compound	symmetry	system	theory	remark	result
CaH12O6Cl2	P321	neutral Cl vacancy, 42-atom cell, from the pure elements	r2SCAN	-	formation energy 4.59 eV
HfTi7Al2N6	P3m1, trigonal	substitutional C on the N site (site 2 of 6), 4.17% C	HSE06	doubtful	net μ_spin per cell 1 μ_B
TiV2C2 (11-20)	R-3m, rhombohedral	5.9 Å film	r2SCAN	-	average distance from each atom to its closest neighbor 1.954 Å; slab thickness between the outermost nuclei 4.484 Å; minimum atomic pair distance r_min 1.874 Å
Ca2Cu3Ga2	C2/m	Zn substituting for Ga, 1 in 8	r2SCAN+SOC	doubtful: it includes the strain energy of another functional's geometry	substitutional energy 0.47 eV
Cs2CrF6	-	(110) film, about 13 Å thick, with Cl for the outermost F	HSE06	-	largest on-site spin moment 1.764 μ_B
TiSi3O8	P2/m	N substituting for O (site 4 of 4), 6.25% N	r2SCAN+rVV10	-	net μ_spin per cell 1 μ_B; largest on-site spin moment 0.599 μ_B
ZrTiTe4	P2/m, monoclinic	substitutional Mg on the Ti site, 1 in 4	r2SCAN+rVV10	-	lattice parameter a 6.603 Å; unit cell dimension b 3.938 Å; cell parameter along the c axis 6.792 Å; average of the 6 shortest interatomic distances from the doping site 2.929 Å; volume change per atom 1.140 %
CuAlTe2	I-42d	Ni substituting for Cu, 1 in 8	MACE-MPA-0 (machine-learned potential)	-	substitutional energy 0.50 eV
Ti3Fe2Pd	-	(110) film, about 8 Å thick (on the ordered crystal's own axes)	AM05	-	computed bandgap 0.00 eV
EuCuSb	P6_3/mmc, hexagonal	neutral Sb-on-Cu antisite, 24-atom cell	HSE06	doubtful	density of electronic states g(E) within roughly 0.4 eV on either side of the Fermi level 0.152 states/eV per atom
LaY2ScIn4	R-3m, rhombohedral	-	PBEsol	without LO-TO splitting	maximum zone-center phonon frequency (no LO-TO splitting) 158 cm-1
MgSn3O4	C2/m, monoclinic	sheet, 1 layer	HSE06+D3	-	average distance from each atom to its closest neighbor 2.086 Å; separation of the outermost nuclei along the surface normal 2.424 Å; lattice parameter a 10.77 Å; unit cell dimension b 10.77 Å
Fe5Co6Si (001)	Immm, orthorhombic	11.8 Å film	HSE06	-	computed bandgap 0.00 eV
Hf3TiS3Se5	Pm, monoclinic	sheet, 2 layers	r2SCAN+rVV10	-	VBM depth below vacuum 5.92 eV
TaPt (101)	P4/mmm, tetragonal	13.8 Å film	HSE12s	doubtful: it includes the strain energy of another functional's geometry	surface energy per unit area 2.50 J/m^2
TiCl3	C2/c, monoclinic	sheet, 2 layers	rVV10	-	cleavage energy Ecl 0.28 J/m^2